{"compound": "SiBrN(CH3)2(a) → N(CH3)2(a) + SiBr(a) at the Si-terminated Mo5Si3(110) surface", "method": "harmonic transition-state theory on rev-vdW-DF2", "remark": "this method missed its lab check on barriers", "log10(kf/s⁻¹) at 200 °C": 2.4, "log10(kf/s⁻¹) at 300 °C": 4.0, "log10(kf/s⁻¹) at 400 °C": 5.1, "300 °C reverse rate constant per site at unit coverages, log10(k/s⁻¹)": 1.9}
{"compound": "hydroxylated hexagonal La2O3(0001) surface at a coverage of 10.0 OH nm⁻²", "system": "surface O atom (bonded to H and 2 La, and to Zr of the adsorbate; level with the adsorbate-free surface's top heavy atom) beside the adsorbed product of the step O-Zr(NMe2)3* + H2O → O-Zr(NMe2)2(OH)* + HNMe2 (earlier: Zr(NMe2)4 binds at O-H and loses NMe2 as HNMe2), surface coverage 0.83 nm⁻²", "method": "r²SCAN on r²SCAN+rVV10 geometries", "remark": "one of several forms of this termination; the surface is metastable, as it has a lower form; the product may have lower forms", "ground-state QTAIM charge of O [e]": -1.33}
{"compound": "CH3O adsorbed on Mo(110) precovered with 5.3 I per nm²", "system": "1.12 nm² cell", "method": "r²SCAN+rVV10//rev-vdW-DF2", "remark": "the same calculation in rev-vdW-DF2 missed its lab check on clean surfaces; the layer rearranges into a higher form than its reference, and a lower one may exist", "E_f [CH4(g)/H2O(g)/H2(g) reference] [eV]": -0.10, "adsorption energy penalty vs. the clean surface (positive = weaker binding) [eV]": 0.46}
{"compound": "Ni2Al3", "space_group": "P-3m1", "system": "Ar_i migration, along the fastest diffusion direction, in the (001) plane", "method": "PBEsol + harmonic transition-state theory on rescaled r²SCAN geometries and vibrations", "remark": "not checked against measurements; one saddle of the network is mostly a move of host atoms, with an assumed prefactor; most of the impurity would be trapped at vacancies, so a measured diffusivity would be lower; reaching this path from the most stable site may cost more", "log₁₀[D(100 °C)/(m² s⁻¹)]": -20.0, "log₁₀[D(400 °C)/(m² s⁻¹)]": -14.2, "log₁₀[D(800 °C)/(m² s⁻¹)]": -11.5, "apparent activation energy of the diffusion coefficient at 400 °C [eV]": 0.97, "log10 of the diffusion pre-exponential factor D0 (m²/s) at 400 °C": -6.9}
{"compound": "transformation of Mo(O)2(OH)(NHMo(O)2(OH)) into Mo(O)2(OH)(NH2) and Mo(O)2(OH)(OOH) by reaction with H2O2 under aqueous conditions", "system": "solutes in molecular (undissociated) form, 1 M in pure water, implicit solvation only", "method": "PBE0-D3(BJ)/SMD//B3LYP-D4", "remark": "checked against only a few measurements", "ΔrG(25 °C) [kJ/mol]": -46.6}
{"compound": "reaction TiCpCl3* → Ti(cyclo[CCHCHCHCH])Cl3* + H* on Al-terminated γ-TiAl(110) precovered with 17.5 Al per nm²", "system": "1.37 nm² surface supercell", "method": "harmonic transition-state theory on RPBE//rev-vdW-DF2", "remark": "the barrier may be too low, as DFT didn't follow the whole path; the saddle is mainly another motion than the bond's breaking; may be too fast, as any rise to the separated fragments isn't counted", "log10 of the reactive sticking coefficient at 300 °C": -16.4}
{"compound": "monoclinic P21/c HfO2 co-doped with Ba (3.12%) and Ta (6.25%) on the cation sublattice", "system": "stress-free, Hf29Ta2BaO64 SQS supercell, one configuration", "method": "DFT-LDA", "remark": "not checked against measurements", "average high-frequency dielectric constant ε∞": 5.08}
{"compound": "wurtzite GaN", "space_group": "P63mc", "system": "Zn on Ga's site next to a vacancy of N, net spin 0 μB at charge +2 and 1 μB at charge +1", "method": "r2SCAN meta-GGA", "remark": "one charge is never the lowest (negative U); such values missed their lab check", "relaxation energy in charge state +2, from the equilibrium geometry of charge state +1 [eV]": 0.78, "Huang–Rhys factor in charge state +2, starting from the geometry of charge state +1": 35, "ħω_eff, charge state q = +2, along the +2/+1 configuration coordinate [meV]": 19, "relaxation energy in charge state +1, from the equilibrium geometry of charge state +2 [eV]": 0.91, "Huang–Rhys factor in charge state +1, starting from the geometry of charge state +2": 38, "ħω_eff, charge state q = +1, along the +2/+1 configuration coordinate [meV]": 21}
{"compound": "tetragonal SrTiO3", "space_group": "I4/mcm", "system": "Zn on Ti's site, charge -1, spin 1/2, about C1 symmetry, nucleus: O with 1 Ti at 1.83 Å, 1 Zn at 2.06 Å and 3 Sr at 2.60 to 2.81 Å, 3.04 Å from the atom with the most spin", "method": "r²SCAN on HSE06 geometries", "remark": "this charge is never the stable one; some of the distortion may be the host's own", "¹⁷O nuclear quadrupole coupling e²Qq/h [MHz]": -1.17, "net spin within the atom's Voronoi cell [electrons]": 0.022}
{"compound": "single As-for-Ta substitution 3.3 Å deep in the N-terminated ε-TaN(10-11) slab", "method": "BEEF-vdW on rescaled rev-vdW-DF2 geometries", "remark": "the same calculation in rev-vdW-DF2 missed its lab check on pure metals", "substitutional impurity formation energy (μ_As set by gaseous AsH3 minus 3/2 H2, μ_Ta by bulk solid Ta) [eV]": 3.62}
{"compound": "substitutional Mn on the Al site at the Σ5(210)[001] symmetric tilt grain boundary of CsCl-type NiAl", "system": "solute concentration per unit boundary area: 2.73 nm⁻²", "method": "LDA + Landauer transport", "remark": "the same calculation in r2SCAN missed its lab check on pure metals' clean boundaries; what a magnetic solute adds depends strongly on the functional; may not be converged", "ΔγGB (specific resistance change from the clean GB) [fΩ m²]": 0.148, "area-specific resistance [fΩ m²]": 0.921, "mean reflection coefficient for electrons [%]": 48.6, "Landauer conductance per unit cross-sectional area [×10¹⁵ S/m²]": 0.5271}
{"compound": "Ti(CH3)4···Al(CH3)2F product complex formed by gas-phase ligand exchange between Ti(CH3)3F and Al(CH3)3", "system": "spin multiplicity 1", "method": "ωB97M-V//ωB97X-D3(BJ)", "remark": "not checked against measurements", "ΔH_298 with respect to the isolated reactants [kJ/mol]": -59.1}
{"compound": "PtAl2", "space_group": "Fm-3m", "system": "Cr migration by the vacancy mechanism, on Al's site, paired with a vacancy of Al", "method": "RPBE on r²SCAN geometries", "remark": "the same calculation in r2SCAN missed its lab check", "activation energy of diffusion at a fixed vacancy concentration [eV]": 0.89}
{"compound": "an extra Ar atom in amorphous TiSi", "system": "mean over cells, without zero-point energy", "method": "r2SCAN meta-GGA", "remark": "not checked against measurements; a site's energy may be too low, if the glass itself settled; a most stable site has a host atom moved to another place, and a lower one may have been missed; the chain of hops may not join up in DFT; for H in metallic glasses such barriers are mostly above the measured ones; a learned potential made the glass", "Ea for diffusion [eV]": 3.20}
{"compound": "CH3CH* → CH2CH* + H* on the Si/Ti-terminated C54-TiSi2(131) surface (lattice parameters a < b < c)", "method": "r²SCAN+rVV10//rev-vdW-DF2", "remark": "the same calculation in rev-vdW-DF2 missed its lab check", "forward barrier Ea,fwd, referenced to the adsorbed reactant [eV]": 0.73}
{"compound": "bare Ru(0001)", "system": "band of the symmetric Ru-N stretch of NH2 bonded to two Ru (one mode per cell) at the reacting site before the step NH2* → NH* + H* (earlier: NH2 is adsorbed alone), 1.0 nm² cell", "method": "rev-vdW-DF2", "remark": "such values missed their lab check in r2SCAN+rVV10", "harm. freq. [cm⁻¹]": 500}